Computed values

## BaCu₂AlS₄ [I222]
r2SCAN meta-GGA results
plasma frequency: 0.30 eV
r.m.s. Fermi speed: 1.22 ×10⁵ m/s
product of electrical resistivity ρ and carrier mean free path λ: 738 ×10⁻¹⁶ Ω m²
ω_p,min: 0.17 eV
plasma frequency along the direction where it is highest: 0.39 eV
ρλ along the most favorable axis: 456 ×10⁻¹⁶ Ω m²

## Sr₂PdZn₃ [Pmm2]
r2SCAN meta-GGA results
plasma frequency: 5.17 eV
r.m.s. Fermi speed: 6.79 ×10⁵ m/s
product of electrical resistivity ρ and carrier mean free path λ: 13.7 ×10⁻¹⁶ Ω m²
ω_p,min: 4.45 eV
plasma frequency along the direction where it is highest: 5.70 eV
ρλ along the most favorable axis: 11.3 ×10⁻¹⁶ Ω m²